Simulation summary

We ran PET-OMat-S (machine-learned potential) on beta-silicon nitride (relaxed from P63) and found that its energy per atom referenced to the P63/m structure is 0.00 meV atom⁻¹.